In4Al2NSbAs4 (Pm), +1.5% uniaxial strain along [100], other dimensions held
functional: HSE06
energy relative to the unstrained cell: 1.983 meV/atom
uniaxial stress, positive in tension: 1.664 GPa

Sc3NiAl4 (Im-3m)
functional: LDA
energy of formation: -0.4 eV/atom

ordered Si0.5Ge0.5 (C2/m), pressurized to 2 GPa
functional: PET-MAD-S 1.6 (machine-learned potential)
lowest optical phonon at the zone centre (negative if imaginary): 77.85 cm⁻¹

CoCuAl2 (P4/mmm)
functional: PBEsol
lowest optical phonon at the zone centre (negative if imaginary): 111.9 cm⁻¹

Ag2CuAsS4 (I-42m)
functional: LDA
elastic constant C44: 27.41 GPa
Poisson's ratio (Hill average): 0.377
longitudinal speed of sound in a polycrystal: 4.579 km/s
transverse speed of sound in a polycrystal: 2.033 km/s
elastic Debye temperature: 251.1 K

YInS2 (R-3m)
functional: optB88-vdW
elastic constant C13: 29.50 GPa
elastic constant C33: 87.09 GPa
elastic constant C44: 24.06 GPa
Poisson's ratio (Hill average): 0.265
longitudinal speed of sound in a polycrystal: 4.375 km/s
transverse speed of sound in a polycrystal: 2.473 km/s

Ti4CN (Cmmm)
functional: r2SCAN
volume: 13 Å³/atom

K2LiAlH6 (Fm-3m), biaxially strained by -0.8% in the (001) plane
functional: HSEsol
calculated smallest direct gap: 3.887 eV

TaCu2Ga3 (P4/mmm)
functional: HSE06
density of states within about 0.2 eV of the Fermi level: 0.286 states/eV per atom

MnAl2Si (P6_3/mmc)
functional: SevenNet-l3i5 (machine-learned potential)
remark: without LO-TO splitting
top optical phonon: 354 cm-1

TiSiO4 (I-4)
functional: HSE06
energy of formation: -3.1 eV/atom

Na4H2O2BrCl (Pm), -3% uniaxial strain along [010]
functional: CAM-B3LYP
calculated smallest direct gap: 7.524 eV
energy relative to the unstrained cell: 2.946 meV/atom
uniaxial stress, positive in tension: -2.014 GPa

Ti4PdInC2 (P-6m2)
functional: HSE06
volume: 14 Å³/atom

MgMnCo2 (P4/mmm), biaxially strained by -2.25% in the (001) plane
functional: PET-OMat-S (machine-learned potential)
energy relative to the unstrained cell: 9.174 meV/atom
mean in-plane stress, positive in tension: -4.776 GPa

half-Heusler TiIrAs, pressurized to 2 GPa
functional: PBEsol
lowest optical phonon at the zone centre (negative if imaginary): 207.8 cm⁻¹

Li2MgTiSe4 (P2/m), same cell size and shape as Li2MgZrSe4
functional: PBEsol
lowest optical phonon at the zone centre (negative if imaginary): -128.7 cm⁻¹

PtAuGa (P63/mmc)
functional: PBEsol
remark: without LO-TO splitting
top optical phonon: 197 cm-1

Ag2PS3 (Imm2)
functional: SG4
energy of formation: -0.1 eV/atom

ordered HfZr0.5Ti0.5N (Amm2)
functional: HSE06
remark: doubtful: it includes the strain energy of another functional's geometry
energy of formation: -1.3 eV/atom

AgIn2 (Fm-3m), same cell size and shape as CuIn2
functional: BEEF-vdW
lowest optical phonon at the zone centre (negative if imaginary): 124.8 cm⁻¹

Sr2IrPtIn4 (Amm2), on the lattice of Sr2CoIrIn4
functional: PBEsol
lowest optical phonon at the zone centre (negative if imaginary): 71.41 cm⁻¹

BaCaCdSb2 (Cmc2_1)
functional: PBEsol
bulk modulus: 38 GPa

SbGeSi6 (R3)
functional: PBEsol
volume: 20 Å³/atom

2H-WSe2 (P6_3/mmc), uniaxially strained by -3% along [0001]
functional: HSE06+D3(BJ)
calculated smallest direct gap: 1.871 eV
lab value: unstrained WSe2 (2H, P63/mmc): smallest direct gap = 1.78 eV (single crystal, 117 K, A exciton series limit, n = 2 to 5, thickness above 200 nm, exciton absorption series)